{"formula": "Fe2K3Cl9", "sg": "No. 5", "xc": "r²SCAN+U+rVV10", "formation energy [eV/atom]": -1.59}
{"formula": "Co2Ba2O5", "sg": "No. 5", "xc": "r²SCAN+U", "computed Eg (direct) [eV]": 2.13}
{"formula": "TaTlK2Te4", "sg": "No. 121", "case": "temperature: 300, carriers: holes, doping: 19", "xc": "strained cells' stresses (r²SCAN+rVV10)", "longitudinal modulus CL as entered in AMSET [GPa]": 24}
{"formula": "AlNbTi4Te2", "sg": "No. 12", "xc": "r2SCAN", "formation energy [eV/atom]": -0.51}
{"formula": "MnBrCl", "sg": "No. 62", "xc": "r²SCAN+U", "maximum on-site magnetic moment [μ_B]": 4.50, "saturation magnetisation μ_0M_s [T]": 0.00, "energy by which FM order is favored over the best competing order [meV per magnetic atom]": -14}
{"formula": "YTlF6", "sg": "No. 38", "xc": "r2SCAN", "formation energy [eV/atom]": -3.21}
{"formula": "TiLaCsO4", "sg": "No. 129", "xc": "HSE06", "formation energy [eV/atom]": -3.00}
{"formula": "MnAs8Te", "sg": "No. 36", "xc": "r2SCAN", "cell volume per atom [Å3/atom]": 25.6}
{"formula": "CrVO3(OH)", "sg": "P21", "xc": "r²SCAN+U+rVV10", "magnetic moment [μ_B/atom]": 0.57}
{"formula": "Ti5Se3S3Cl8", "sg": "No. 143", "xc": "r²SCAN+rVV10", "magnetic moment [μ_B/atom]": 0.00}
{"formula": "RhNiCo4", "sg": "No. 174", "xc": "r2SCAN", "magnetic moment [μ_B/atom]": 1.47}
{"formula": "Fe2TlSe2", "sg": "No. 139", "xc": "r2SCAN", "magnetic moment [μ_B/atom]": 1.40}
{"formula": "Li2CdAl2Te5", "sg": "C2", "xc": "HSEsol", "formation energy [eV/atom]": -0.76}
{"formula": "Na2K2SiSe4", "sg": "No. 37", "xc": "r²SCAN+rVV10", "formation energy [eV/atom]": -1.14}
{"formula": "Mo2CaBaO8", "sg": "No. 164", "xc": "HSE06", "magnetic moment [μ_B/atom]": 0.00}
{"formula": "hexagonal WC", "xc": "r2SCAN", "magnetic moment [μ_B/atom]": 0.00}